Crystal, Symmetry, Method, Remark, Result
Sr5Te4S, I4/mmm, HSE06 + spin-orbit coupling, -, undoped Seebeck coefficient with scattering by density of states (900 K) -158 μV/K
orthorhombic NbNiB2, "Pnma, #62", r2SCAN + spin-orbit coupling, "The undoped crystal's own electrons and holes change the coefficient by 10 μV/K or more up to 10²¹ per cm³ at 300 K, up to 10²¹ at 600 K and up to 10²¹ at 900 K, and the second set's often at heavier doping and lower temperature too. Those values, of which some even have their sign reversed, hang on the overlap, and on giving electrons and holes the same relaxation time. r2SCAN can close a real gap", undoped Seebeck coefficient with scattering by density of states (300 K) -1 μV/K; undoped Seebeck coefficient with scattering by density of states (600 K) -1 μV/K
monoclinic NiHf2S4, "Cm, #8", HSE06 + spin-orbit coupling, -, undoped Seebeck coefficient with scattering by density of states (600 K) 369 μV/K; undoped Seebeck coefficient with scattering by density of states (900 K) 175 μV/K
monoclinic BaSn2O3, "C2/c, #15", r2SCAN + spin-orbit coupling, -, undoped Seebeck coefficient with scattering by density of states (600 K) 27 μV/K
sulvanite-type Cu3VTe4, P-43m, HSE06 + spin-orbit coupling, -, undoped Seebeck coefficient with scattering by density of states (600 K) 797 μV/K; undoped Seebeck coefficient with scattering by density of states (900 K) 547 μV/K
orthorhombic SrYAgTe2S, "Cmcm, #63", HSE06 + spin-orbit coupling, -, undoped Seebeck coefficient with scattering by density of states (600 K) -287 μV/K
monoclinic Sr2Zn2As3, "C2/m, #12", HSE06 + spin-orbit coupling, -, undoped Seebeck coefficient with scattering by density of states (300 K) -798 μV/K
CaMg5Bi4, P-3m1, HSE06 + spin-orbit coupling, -, undoped Seebeck coefficient with scattering by density of states (600 K) 7 μV/K; undoped Seebeck coefficient with scattering by density of states (900 K) -13 μV/K
trigonal CdZn4S5, "P3m1, #156", r2SCAN + spin-orbit coupling, -, undoped Seebeck coefficient with scattering by density of states (900 K) -1079 μV/K
triclinic ZnTaO3, "P-1, #2", r2SCAN + spin-orbit coupling, -, undoped Seebeck coefficient with scattering by density of states (900 K) -697 μV/K
rhombohedral La6CrO12, "R-3, #148", HSE06 + spin-orbit coupling, "The holes are so heavy that they may hop rather than move in bands, which the calculation assumes", undoped Seebeck coefficient with scattering by density of states (900 K) 910 μV/K
orthorhombic TaNiTe5, "Cmcm, #63", HSE06 + spin-orbit coupling, -, undoped Seebeck coefficient with scattering by density of states (300 K) -2 μV/K; undoped Seebeck coefficient with scattering by density of states (600 K) 2 μV/K; undoped Seebeck coefficient with scattering by density of states (900 K) -1 μV/K
rhombohedral HgInPSe, "R3m, #160", HSE06 + spin-orbit coupling, -, undoped Seebeck coefficient with scattering by density of states (300 K) -929 μV/K; undoped Seebeck coefficient with scattering by density of states (600 K) -455 μV/K; undoped Seebeck coefficient with scattering by density of states (900 K) -293 μV/K
monoclinic Re2SbO6, "C2/c, #15", HSE06 + spin-orbit coupling, -, undoped Seebeck coefficient with scattering by density of states (300 K) 4 μV/K
orthorhombic Ag3SbS4, "Pmn2_1, #31", HSE06 + spin-orbit coupling, -, undoped Seebeck coefficient with scattering by density of states (600 K) -1004 μV/K
tetragonal Ba3BN3, "P4/mmm, #123", HSE06 + spin-orbit coupling, -, undoped Seebeck coefficient with scattering by density of states (600 K) -946 μV/K
BaB2Se6, Cmce, r2SCAN + spin-orbit coupling, -, undoped Seebeck coefficient with scattering by density of states (900 K) 777 μV/K
SrIn2, P63/mmc, HSE06 + spin-orbit coupling, -, undoped Seebeck coefficient with scattering by density of states (600 K) 1 μV/K; undoped Seebeck coefficient with scattering by density of states (900 K) 2 μV/K
tetragonal Zr2TiPd4Sb4, "I-42m, #121", r2SCAN + spin-orbit coupling, "The undoped crystal's own electrons and holes change the coefficient by 10 μV/K or more up to 10¹⁸ per cm³ at 600 K and up to 10¹⁹ at 900 K, and the second set's often at heavier doping and lower temperature too. Those values hang on the gap, and on giving electrons and holes the same relaxation time. HSE06 gives these bands a gap of 0.79 eV", undoped Seebeck coefficient with scattering by density of states (300 K) 128 μV/K
rhombohedral MgTiN2, "R-3m, #166", HSE06 + spin-orbit coupling, -, undoped Seebeck coefficient with scattering by density of states (600 K) 87 μV/K
TiRuRhGa, F-43m, HSE06 + spin-orbit coupling, -, undoped Seebeck coefficient with scattering by density of states (300 K) 188 μV/K; undoped Seebeck coefficient with scattering by density of states (600 K) 132 μV/K; undoped Seebeck coefficient with scattering by density of states (900 K) 112 μV/K
trigonal In2Se3, "P-3m1, #164", HSE06 + spin-orbit coupling, -, undoped Seebeck coefficient with scattering by density of states (300 K) -992 μV/K
tetragonal LaInOSe2, "P4/nmm, #129", r2SCAN + spin-orbit coupling, "The undoped crystal's own electrons and holes change the coefficient by 10 μV/K or more up to 10¹⁸ per cm³ at 900 K, and the second set's often at heavier doping and lower temperature too. Those values hang on the gap, and on giving electrons and holes the same relaxation time. r2SCAN usually makes a gap too narrow. HSE06 gives these bands a gap of 1.59 eV", undoped Seebeck coefficient with scattering by density of states (600 K) -33 μV/K
tetragonal BaSrOTe, "P4/nmm, #129", r2SCAN + spin-orbit coupling, -, undoped Seebeck coefficient with scattering by density of states (900 K) -1004 μV/K
triclinic BaAu2SnSe3S, "P1, #1", HSE06 + spin-orbit coupling, -, undoped Seebeck coefficient with scattering by density of states (600 K) -88 μV/K
orthorhombic Ba3Al2P4, "Pnma, #62", HSE06 + spin-orbit coupling, -, undoped Seebeck coefficient with scattering by density of states (900 K) -268 μV/K